Calculated properties

Ag2 S4 Sn1 Zn1 (I-42m, No. 121) | DFT-HSE06 | calculated direct gap E_g^dir: 1.36 eV